Simulation summary

We ran rev-vdW-DF2//r²SCAN+rVV10 on the removal of one surface atom as WO2Cl2(g) on W(110) with 14.2 Cl atoms per nm² coadsorbed with a pre-existing (2×1) half monolayer of O in three-fold hollow sites (1.13 nm² cell) (remark: not checked against measurements; a rebuilt layer, which a real surface needn't reach; an upper bound) and found that its ΔE_removal at the most favorable site found, with any ligands drawn from the surface is 1.26 eV. We ran RPBE//r²SCAN+rVV10 on the removal of one surface atom as AlF3(g) on fluorine-modified α-Al₂O₃(0001) (5.1 O/nm² of the bare surface replaced, each by 2 F) (1.37 nm² cell) (remark: not checked against measurements; an upper bound) and found that its ΔE_removal at the most favorable site found, with any ligands drawn from the surface is 2.61 eV. We ran HSE06//r²SCAN+rVV10 on the removal of one surface atom as CF(g) on initially bare diamond(100), with symmetric dimers (2×1), after adsorbing 7.9 HF per nm² (1.01 nm² cell) (remark: not checked against measurements; an upper bound; r2SCAN+rVV10's magnetism here may be an artefact) and found that its ΔE_removal at the most favorable site found, with any ligands drawn from the surface is 9.42 eV. We ran rev-vdW-DF2//r²SCAN+rVV10 on the removal of one surface atom as IrO3(g) on iridium (100) surface, bare before adsorption, with 13.6 × 10¹⁴ O atoms/cm² adsorbed (1.18 nm² cell) (remark: not checked against measurements; an upper bound) and found that its ΔE_removal at the most favorable site found, with any ligands drawn from the surface is 4.09 eV. We ran RPBE//r²SCAN+rVV10 on the removal of one surface atom as GeCl2(g) on Ge(111), with one H on each top Ge atom, after replacing 4.8 H per nm² by Cl (1.25 nm² cell) (remark: not checked against measurements; an upper bound) and found that its ΔE_removal at the most favorable site found, with any ligands drawn from the surface is 2.02 eV. When the removal of one surface atom as ZrBr4(g) on rearranged bare monoclinic ZrO₂(001) after replacement of 2.8 O/nm² with 2 Br each (1.07 nm² cell) is calculated with rev-vdW-DF2//r²SCAN+rVV10 (remark: not checked against measurements; a rebuilt layer, which a real surface needn't reach; an upper bound), the ΔE_removal at the most favorable site found, with any ligands drawn from the surface is 3.68 eV. We ran rev-vdW-DF2//r²SCAN+rVV10 on the removal of one surface atom as SiH4(g) on H-covered buckled-dimer Si₀.₅Ge₀.₅(100)-p(2×2) (4.9 H per nm², starting from the bare surface) (1.23 nm² cell) (remark: not checked against measurements; an upper bound; one random arrangement of the alloy) and found that its ΔE_removal at the most favorable site found, with any ligands drawn from the surface is 3.37 eV. When the removal of one surface atom as SiBr(g) on 4H-SiC(000-1)–H (one H per topmost C) after Br substitution at 9.2 sites per nm² (0.98 nm² cell) is calculated with rev-vdW-DF2//r²SCAN+rVV10 (remark: not checked against measurements; a rebuilt layer, which a real surface needn't reach; an upper bound; on the hexagonally stacked one of this polytype's two terraces), the ΔE_removal at the most favorable site found, with any ligands drawn from the surface is 4.56 eV. We ran RPBE//r²SCAN+rVV10 on the removal of one surface atom as H2O(g) on initially clean anatase TiO₂(001) after adsorption of 1.6 HBr/nm² (1.28 nm² cell) (remark: not checked against measurements; a rebuilt layer, which a real surface needn't reach; an upper bound; the starting surface has a lower form) and found that its ΔE_removal at the most favorable site found, with any ligands drawn from the surface is 1.16 eV. We ran RPBE//r²SCAN+rVV10 on the removal of one surface atom as InI(g) on initially clean InP(110) after adsorption of 2.7 I atoms per nm² (1.47 nm² cell) (remark: not checked against measurements; a rebuilt layer, which a real surface needn't reach; an upper bound) and found that its ΔE_removal at the most favorable site found, with any ligands drawn from the surface is 1.43 eV. When the removal of one surface atom as SiF2(g) on initially bare Si(111), with adatoms and rest atoms (2×2), after adsorbing 5.9 HF per nm² (1.53 nm² cell) is calculated with HSE06//r²SCAN+rVV10 (remark: not checked against measurements; a rebuilt layer, which a real surface needn't reach; an upper bound), the ΔE_removal at the most favorable site found, with any ligands drawn from the surface is 2.02 eV. When the removal of one surface atom as InF3(g) on initially bare a-InGaZnO₄ after replacement of 3.4 O/nm² with F (2 F per O replaced) (1.16 nm² cell) is calculated with HSE06//r²SCAN+rVV10 (remark: not checked against measurements; a rebuilt layer, which a real surface needn't reach; an upper bound; one patch of a glass that a learned potential made), the ΔE_removal at the most favorable site found, with any ligands drawn from the surface is 4.21 eV.